Computed values

| formula | case | method | remark | O K-edge absorption onset at a cross section of 0.25 Mb [eV] | O K-edge XAS intensity-weighted average energy (IWAE, 528–548 eV) [eV] | O K-edge NEXAFS peak position (1st of 4) [eV] | energy of the 2nd of 4 peaks in the O K-edge XANES [eV] | O K-edge XAS peak energy E_peak (3rd of 4) [eV] | O K-edge XAS peak position (4th of 4 peaks) [eV] |
|---|---|---|---|---|---|---|---|---|---|
| a-InGaZnO4 (low density, 4.75 g/cc) | O atom (neighbours Ga at 1.92 Å (which has 4 O), In at 2.19 Å (5 O), In at 2.23 Å (5 O), Zn at 2.23 Å (4 O); 3.85 Å from the defect) at an O vacancy (charge 0; the missing O was bonded to 2 Ga and 1 Zn; nearest metals Ga at 2.1 Å, Ga at 2.4 Å, Zn at 2.6 Å, In at 3.6 Å and In at 3.6 Å), spectrum broadened by 1 eV, photon energies calibrated using the experimental ZnO peak | r2SCAN with a full core hole | such values missed their lab check; a learned potential made the glass | 531.73 | 538.35 | 534.1 | 537.4 | 539.0 | 545.9 |